Computed values

The (11-20) surface of mitrofanovite Pt3Te4 in R-3m (6.0 Å film) was studied in MS-B86bl, where its work function equals 4.61 eV.

Within HISS+SOC, the (100) orthorhombic Al2AgSrSi surface in Imm2 (4.2 Å film) is found to have a work function of 3.49 eV.